Simulation summary

InSb(110) (F-43m)/BaAu2P4(001) (Fddd) by r2SCAN+rVV10 => shortest interfacial contact distance 2.55 angstrom
XeIF7(001) (I4/m)/AlGa3N4(010) (Cm) [wurtzite (11-20)] by r2SCAN+rVV10 => work per unit area to separate the interface into two free surfaces 0.190 J m⁻², shortest interfacial contact distance 1.92 angstrom, interfacial dipole 0.230 eV
film of HfSe3(001) (P2_1/m) on LaAsTe(001) (Pnma) by r2SCAN+rVV10 with HSE06 band edges => hole barrier from HfSe3 into LaAsTe -0.279 eV, electron barrier from LaAsTe into HfSe3 0.0925 eV
Sn(101) (I4_1/amd)/Ti2Se(100) (Pnnm) by r2SCAN+rVV10 => work per unit area to separate the interface into two free surfaces 2.24 J m⁻², shortest interfacial contact distance 2.79 angstrom, interfacial contact potential 0.291 eV
Fm-3m Ca(111) on R-3m Ba3Nb2O8(0001) by r2SCAN+rVV10 => shortest interfacial contact distance 2.34 angstrom
TlBiTe2(01-12) (R-3m)/Al2O3(0001) (R-3c), lattice match 2 by r2SCAN+rVV10 => work per unit area to separate the interface into two free surfaces 0.771 J m⁻², shortest interfacial contact distance 2.59 angstrom, interfacial dipole 1.50 eV
PtTe(0001) (R-3m)/ZrSiO4(100) (I4_1/amd) by r2SCAN+rVV10 (remark: this method failed a lab check: work of separation) => work per unit area to separate the interface into two free surfaces 0.366 J m⁻²
Im-3m Nb(100) on P42/mnm MgTa2O6(100) by r2SCAN+rVV10 with HSE06 band edges (remark: this method failed a lab check: a barrier's change between two metals on one substrate) => electron Schottky barrier 0.648 eV, hole Schottky barrier 3.80 eV
film of BeO(10-10) (P6_3mc) on TlInSe2(211) (I4/mcm), lattice match 2 by r2SCAN+rVV10 with HSE06 band edges => hole barrier from BeO into TlInSe2 -3.74 eV, electron barrier from TlInSe2 into BeO 4.91 eV
Si2N2O(110) (Cmc2_1)/CuInSe2(101) (I-42d) by r2SCAN+rVV10 => work per unit area to separate the interface into two free surfaces 1.03 J m⁻², shortest interfacial contact distance 1.87 angstrom, interfacial dipole 0.167 eV
1L-GeSe supported on ZrSiTe by r2SCAN+rVV10 with HSE06 band edges (remark: this method failed a lab check: a barrier's change between two contacts, against spectra) => electron Schottky barrier 1.55 eV, hole Schottky barrier 0.319 eV
In3Ga deposited on amorphous ZrO2 by r²SCAN (remark: a learned potential made the glass) => Φm,vac (separated metal slab) 3.93 eV, unrelaxed W_sep 0.450 J m⁻²
Rh(110) (Fm-3m)/YTaO4(001) (P2/c), lattice match 2 by r2SCAN+rVV10 => shortest interfacial contact distance 2.00 angstrom, interfacial dipole -0.318 eV
Ta3B2(110) (P4/mbm)/BeAl2O4(010) (Pnma), lattice match 2 by r2SCAN+rVV10 => shortest interfacial contact distance 1.94 angstrom
Nb5B6(010) (Cmmm)/CsAuCl3(001) (I4/mmm) by r2SCAN+rVV10 => shortest interfacial contact distance 2.37 angstrom, interfacial dipole -0.111 eV
AuTa on amorphous HfO2 by r2SCAN with HSE06 band edges (remark: a learned potential made the glass; doubtful) => hole Schottky barrier 3.76 eV
film of SnTe(100) (Fm-3m) on GeS(100) (Pnma) by r2SCAN+rVV10 with HSE06 band edges => hole barrier from SnTe into GeS 1.10 eV, electron barrier from GeS into SnTe -0.334 eV
MoS2(0001) (P6_3/mmc)/Ag2ZnSnS4(001) (I-42m) by r2SCAN+rVV10 => work per unit area to separate the interface into two free surfaces 0.403 J m⁻², shortest interfacial contact distance 2.55 angstrom, interfacial dipole -0.380 eV
HfO2(001) (P4_2/nmc)/SrO(100) (Fm-3m) by r2SCAN+rVV10 => work per unit area to separate the interface into two free surfaces 1.25 J m⁻², shortest interfacial contact distance 2.59 angstrom, interfacial dipole 2.52 eV
Co2Si(100) (Pnma)/YCuO2(10-10) (P6_3/mmc) by r2SCAN+rVV10 (remark: this method failed a lab check: work of separation) => work per unit area to separate the interface into two free surfaces 1.65 J m⁻²
Sc3Si5–Si(111) interface by r2SCAN with HSE06 band edges => electron Schottky barrier 0.172 eV, hole Schottky barrier 0.947 eV
W(110) (Im-3m)/MgB2(10-11) (P6/mmm) by r2SCAN+rVV10 => work per unit area to separate the interface into two free surfaces 4.43 J m⁻², shortest interfacial contact distance 2.25 angstrom, interfacial contact potential 1.43 eV
ZnO(10-10) (P6_3mc)/BiVO4(11-1) (C2/c) by r2SCAN+rVV10 => work per unit area to separate the interface into two free surfaces 0.992 J m⁻², shortest interfacial contact distance 1.97 angstrom, interfacial dipole 0.467 eV
PtTe(0001) (R-3m)/Ga(001) (Cmce) by r2SCAN+rVV10 => work per unit area to separate the interface into two free surfaces 0.682 J m⁻², shortest interfacial contact distance 2.86 angstrom, interfacial contact potential 0.456 eV